Calculated properties

## AlN in F-43m, (111) extrinsic stacking fault
r2SCAN results
remark: not checked against measurements
planar fault energy: -168 mJ/m²
unrelaxed fault energy: -160 mJ/m²

## ZnS in P6₃mc, T2 (I3) stacking fault on (0001)
PBEsol on r2SCAN geometries results
remark: not checked against measurements
planar fault energy: -14.7 mJ/m²

## BeO in P6₃mc, I1 stacking fault on (0001), in-plane biaxial strain of +2% (positive = tensile)
LDA on r2SCAN geometries results
remark: not checked against measurements
planar fault energy: 44.0 mJ/m²

## GaP in F-43m, (110) APB, after lateral sliding from ideal registry, at −3% strain along the plane normal, accounting for work done against the constant load
PBEsol on r2SCAN geometries results
remark: not checked against measurements
planar fault energy: 509 mJ/m²

## AlSb in F-43m, (111) coherent twin boundary, rotation twin, 2% biaxial tensile strain in the plane
LDA on r2SCAN geometries results
remark: not checked against measurements
planar fault energy: 15.5 mJ/m²

## RuSi in Pm-3m, (110) APB, fault vector 1/2[1-11], slid laterally off the ideal configuration
LDA on r2SCAN geometries results
remark: the same calculation in r2SCAN missed its lab check
planar fault energy: 331 mJ/m²

## Zr in P63/mmc, I2 stacking fault on (0001)
PBEsol on r2SCAN geometries results
remark: not checked against measurements
planar fault energy: 207 mJ/m²

## W in Im-3m, (112) coherent twin boundary, 2% biaxial compressive strain in the plane
PBEsol on r2SCAN geometries results
remark: not checked against measurements
planar fault energy: 664 mJ/m²

## InN in P63mc, I1 stacking fault on (0001), under 2% compressive biaxial strain in the plane
PBEsol on r2SCAN geometries results
remark: not checked against measurements
planar fault energy: 26.4 mJ/m²

## I₂ fault on (0001) in hcp Ti₀.₉₁₇Al₀.₀₈₃ solid solution with random site occupancy, segregation-free
r2SCAN results
remark: this method missed its lab check; a lower, probably false magnetic state was set aside; this method probably overstates the magnetism
fault energy per unit area: 215 mJ/m²

## CuBe in Pm-3m, (110) APB, fault vector 1/2[1-11]
LDA on r2SCAN geometries results
remark: the same calculation in r2SCAN missed its lab check
planar fault energy: 345 mJ/m²

## GaN in P6₃mc, I2 stacking fault on (0001), 2% biaxial compressive strain in the plane
LDA on r2SCAN geometries results
remark: not checked against measurements
planar fault energy: 38.4 mJ/m²

## Cu3Au in Pm-3m, complex stacking fault on (111), with a shift of 1/6[11-2]
PBEsol on r2SCAN geometries results
remark: the same calculation in r2SCAN missed its lab check
planar fault energy: 151 mJ/m²

## InP in F-43m, antiphase boundary on (110), after sliding sideways from the ideal structure, with 2×10²⁰ free electrons per cm³
PBEsol on r2SCAN geometries results
remark: not checked against measurements
planar fault energy: 380 mJ/m²

## Ru in Fm-3m, intrinsic stacking fault on (111)
RPBE on r2SCAN geometries results
planar fault energy: -535 mJ/m²

## Os in P6₃/mmc, I2 stacking fault on (0001)
PBEsol on r2SCAN geometries results
remark: not checked against measurements
planar fault energy: 778 mJ/m²

## InSb in F-43m, intrinsic stacking fault (ISF) on (111), 3% compressive strain normal to the plane, including the work done against the constant normal stress
LDA on r2SCAN geometries results
remark: not checked against measurements
planar fault energy: 46.1 mJ/m²

## I2 stacking fault on (0001) in a random wurtzite Ga0.917Sc0.083N alloy, segregation-free
HSE06 on r2SCAN geometries results
remark: the same calculation in r2SCAN missed its lab check
fault energy per unit area: 110 mJ/m²

## Ni₃Si in Pm-3m, (111) coherent twin boundary
RPBE on r2SCAN geometries results
remark: not checked against measurements
planar fault energy: 220 mJ/m²

## RhAl in Pm-3m, (110) APB, 1/2[1-11] shift plus lateral slip off the ideal position, plane biaxially stretched by 2%
PBEsol on r2SCAN geometries results
remark: the same calculation in r2SCAN missed its lab check
planar fault energy: 736 mJ/m²

## AlAs in F-43m, (111) coherent twin boundary, rotation twin, p = 2×10²⁰ cm⁻³
PBEsol on r2SCAN geometries results
remark: not checked against measurements
planar fault energy: 6.7 mJ/m²

## ZnSe in F-43m, intrinsic stacking fault on (111), under 2% tensile biaxial strain in the plane
PBEsol on r2SCAN geometries results
remark: not checked against measurements
planar fault energy: 24.8 mJ/m²

## C in Fd-3m, (111) coherent twin boundary, n = 2×10²⁰ cm⁻³
r2SCAN results
remark: not checked against measurements
planar fault energy: 129 mJ/m²

## intrinsic stacking fault parallel to (111) in randomly alloyed cubic (zinc-blende) GaAs₀.₅Sb₀.₅, segregation-free
PBEsol on r2SCAN geometries results
remark: the same calculation in r2SCAN missed its lab check
fault energy per unit area: 43.4 mJ/m²